PBEsol+SOC predicts that monoclinic PdNi3 in C2/m, No. 12 (spin polarization neglected) has a relative energy E_rel (FM-initialized state taken as zero) of 60.29 meV per Ni atom.

GGA-PBEsol gives monoclinic K2NiPbO4 in P2/m, No. 10 (spin polarization neglected) a relative energy E_rel (FM-initialized state taken as zero) of 602.1 meV per Ni atom.

LDA (VWN) gives PtNi4 in I4/mmm (no spin) (remark: doubtful: it includes the strain energy of another functional's geometry) a relative energy E_rel (FM-initialized state taken as zero) of 19.98 meV per Ni atom.

optPBE-vdW predicts that orthorhombic Pt3NiZn in Cmcm, No. 63 (spin polarization neglected) (remark: doubtful: it includes the strain energy of another functional's geometry) has a relative energy E_rel (FM-initialized state taken as zero) of 45.07 meV per Ni atom.

HISS predicts that cubic CsRbCdNiF6 in F-43m, No. 216 (AFM stacking of FM (001) layers) (remark: doubtful: it includes the strain energy of another functional's geometry) has a relative energy E_rel (FM-initialized state taken as zero) of -1.20 meV per Ni atom.

WC predicts that ScPd2Ni in P4/mmm (no spin) (remark: doubtful: it includes the strain energy of another functional's geometry) has a relative energy E_rel (FM-initialized state taken as zero) of 0.79 meV per Ni atom.

vdW-DF predicts that orthorhombic MgNi2O5 in Cmcm, No. 63 (AFM stacking of FM (110) layers) (remark: doubtful: it includes the strain energy of another functional's geometry) has a relative energy E_rel (FM-initialized state taken as zero) of 6.97 meV per Ni atom.

BLYP gives tetragonal Pd3NiAu2 in P4/mmm, No. 123 (spin polarization neglected) (remark: doubtful: it includes the strain energy of another functional's geometry) a relative energy E_rel (FM-initialized state taken as zero) of 135.4 meV per Ni atom.

WC gives orthorhombic CsNiO2 in Cmcm, No. 63 (spin polarization neglected) (remark: doubtful: it includes the strain energy of another functional's geometry) a relative energy E_rel (FM-initialized state taken as zero) of 53.99 meV per Ni atom.

HISS predicts that orthorhombic Ni3Pd3AgBi in Amm2, No. 38 (AFM stacking of FM (001) layers) (remark: doubtful: it includes the strain energy of another functional's geometry) has a relative energy E_rel (FM-initialized state taken as zero) of 200.5 meV per Ni atom.

BEEF-vdW gives rhombohedral PtNi in R-3m, No. 166 (spin polarization neglected) (remark: doubtful: it includes the strain energy of another functional's geometry) a relative energy E_rel (FM-initialized state taken as zero) of 80.59 meV per Ni atom.

HSE06 predicts that L12 PtNi3 (AFM stacking of FM (111) layers) (remark: doubtful: it includes the strain energy of another functional's geometry) has a relative energy E_rel (FM-initialized state taken as zero) of 71.99 meV per Ni atom.

r²SCAN-L gives Ni5In in Cmmm (no spin) (remark: doubtful: it includes the strain energy of another functional's geometry) a relative energy E_rel (FM-initialized state taken as zero) of 14.21 meV per Ni atom.

HSE06 predicts that Pt5Ni in P4/mmm (no spin) (remark: doubtful: it includes the strain energy of another functional's geometry) has a relative energy E_rel (FM-initialized state taken as zero) of 882.0 meV per Ni atom.

WC gives tetragonal Ni4Au3 in I4/mmm, No. 139 (spin polarization neglected) (remark: doubtful: it includes the strain energy of another functional's geometry) a relative energy E_rel (FM-initialized state taken as zero) of 15.81 meV per Ni atom.

r²SCAN predicts that InNiF6 in R-3 (spins alternating (10-11) planes) (remark: doubtful: it includes the strain energy of another functional's geometry) has a relative energy E_rel (FM-initialized state taken as zero) of 23.76 meV per Ni atom.

MS1 gives Ni7Zn3 in C2/m (spins alternating (010) planes) (remark: doubtful: it includes the strain energy of another functional's geometry) a relative energy E_rel (FM-initialized state taken as zero) of 11.69 meV per Ni atom.

WC predicts that hexagonal PdPtNi6 in P-6m2, No. 187 (AFM stacking of FM (0001) layers) (remark: doubtful: it includes the strain energy of another functional's geometry) has a relative energy E_rel (FM-initialized state taken as zero) of 53.65 meV per Ni atom.

LDA predicts that tetragonal Sr2NiO4 in I4/mmm, No. 139 (spin polarization neglected) (remark: doubtful: it includes the strain energy of another functional's geometry) has a relative energy E_rel (FM-initialized state taken as zero) of 11.40 meV per Ni atom.

BEEF-vdW gives tetragonal Pt4NiAg in P4/mmm, No. 123 (spin polarization neglected) (remark: doubtful: it includes the strain energy of another functional's geometry) a relative energy E_rel (FM-initialized state taken as zero) of 90.30 meV per Ni atom.

vdW-DF-C09 gives tetragonal PtNi8 in I4/mmm, No. 139 (spin polarization neglected) (remark: doubtful: it includes the strain energy of another functional's geometry) a relative energy E_rel (FM-initialized state taken as zero) of 43.27 meV per Ni atom.

HSE06 gives Pd2Ni in I4/mmm (spins alternating (101) planes) (remark: doubtful: it includes the strain energy of another functional's geometry) a relative energy E_rel (FM-initialized state taken as zero) of 39.76 meV per Ni atom.

WC gives tetragonal Ni6AgAu in P4/mmm, No. 123 (spin polarization neglected) (remark: doubtful: it includes the strain energy of another functional's geometry) a relative energy E_rel (FM-initialized state taken as zero) of 36.31 meV per Ni atom.

HISS predicts that Pt4Ni3Sn in I4/mmm (no spin) (remark: doubtful: it includes the strain energy of another functional's geometry) has a relative energy E_rel (FM-initialized state taken as zero) of 826.4 meV per Ni atom.